First-principles data

When a substitutional Mo impurity (Mo_Ag) in Ag (Fm-3m) is calculated with GGA-PBEsol, the local magnetic moment of the Mo defect atom along the cell's is 1.81 μB.